Calculated properties

* ZnTiF6 (Fm-3m), -3% biaxial strain in the (001) plane: r2SCAN50 calculated Eg^dir 10.82 eV